DFT results

crystal  system  theory  remark  ∫(ρ↑ − ρ↓) dV over the atom's Voronoi cell [electrons]
monoclinic hafnium oxide  calcium-for-hafnium substitution neighboring a titanium-for-hafnium substitution, charge -1, spin 1/2, about C1 symmetry, nucleus: Ti with 6 O at 1.84 to 2.16 Å, part of the defect, 2.78 Å from the atom with the most spin  PBEsol on HSE06 geometries  this charge is never the stable one  -0.016
4H-silicon carbide  chlorine-for-carbon substitution neighboring fluorine in an interstitial position, 4H polytype, charge +1, spin 1/2, on the hexagonal site of C, about C1 symmetry, nucleus: C with 4 Si at 1.84 to 1.91 Å, 1.84 Å from the atom with the most spin  r2SCAN on HSE06 geometries  -  0.023